Crystal & System & Functional & Remark & Average defect-induced change in the initial-state O 1s binding energy of the same atoms [eV] \\
\hline
low-density a-InGaZnO4 model with ρ = 4.75 g·cm⁻³ & 11 O atoms (those within 4 Å of the defect) at an O vacancy holding one H (charge -1; as H on metal; the missing O was bonded to 2 In and 1 Ga; nearest metals Ga at 1.8 Å, In at 2.2 Å, Zn at 2.7 Å, Ga at 3.0 Å and In at 3.2 Å) & DFT-r2SCAN & not checked against measurements; a learned potential made the glass; it may ionize in a larger cell; metals trap two of the electrons, and in HSE06 such forms are almost never as stable as charge +1; without the cell's charged background, about 0.2 eV higher per unit of positive charge & -0.02 \\